DFT results

r2SCAN+rVV10 gives tris(tert-butoxy)(hydroxy)silane adsorbed on clean W(110) (simulation cell cross-section 1.13 nm²) (remark: crowded by its periodic images; the adsorbed molecule has a nearly broken bond) a d_min(Si_molecule–W_surface) of 2.66 Å, a d_min(O_molecule–W_surface) of 2.16 Å, a maximum fractional increase in the molecule's Si-O bond length upon adsorption of 22 % and a net molecular charge in the adsorbed state (Bader partitioning) of -1.03 e.